First-principles data

Within r2SCAN, AuIr3O8 (Cmmm) is found to have a magnetic moment of 0.00 μ_B/atom.
Within HSE06, Ni2Zr3S6 (R3) is found to have a computed min. direct gap of 1.33 eV.